| crystal | symmetry | system | theory | remark | defect formation energy [eV] |
|---|---|---|---|---|---|
| Sn2GeSi | R3m, rhombohedral | neutral V_Ge, relative to the pure elements, supercell of 28 atoms | PBE+D3(BJ) | doubtful: it includes the strain energy of another functional's geometry | 1.3 |
| WCrO4 | P-421m, tetragonal | neutral V_W, relative to the pure elements, supercell of 24 atoms | DFT (PBEsol) | - | 4.7 |
| CuHfTiSb3 | Pmm2, orthorhombic | neutral Cu_i, relative to the pure elements, supercell of 24 atoms | DFT (PBEsol) | - | 0.6 |
| Ge2Sb4Se3Te5 | - | neutral V_Te (site 1 of 5) in a sheet, relative to the pure elements, supercell of 28 atoms | DFT (PBEsol) | - | 1.5 |
| InGa5As2Sb4 | P3m1, trigonal | neutral V_As (next to 1 Ga and 3 In), relative to the pure elements, supercell of 36 atoms | r2SCAN meta-GGA | doubtful | 2.7 |
| InAs | - | neutral Cu_i, 32-atom cell, In-rich growth conditions | r2SCAN+D4 | doubtful | 1.6 |
| KSn2Cl5 | Fmmm, orthorhombic | neutral Li_i, relative to the pure elements, supercell of 32 atoms | PET-OMat-S (machine-learned potential) | - | -1.1 |
| Ba3N | P-31m, trigonal | neutral B_i, 24-atom cell, Ba-rich growth conditions | MACE-MPA-0 (machine-learned potential) | - | 0.1 |
| BN | Fmm2, orthorhombic | neutral Li_i, 24-atom cell, N-rich growth conditions | SCAN | doubtful: it includes the strain energy of another functional's geometry | 1.9 |
| AgAuF4 | I4/mcm, tetragonal | neutral Ag_Au, relative to the pure elements, supercell of 24 atoms | vdW-DF-cx | doubtful: it includes the strain energy of another functional's geometry | -0.4 |
| In5AlN6 | P3m1, trigonal | neutral V_N (site 6 of 6), relative to the pure elements, supercell of 36 atoms | SevenNet-0 (machine-learned potential) | - | 2.0 |
| AlB5N6 | Cm | neutral N vacancy (site 1 of 6), 36-atom cell, from the pure elements | DFT-LDA | doubtful: it includes the strain energy of another functional's geometry | 7.9 |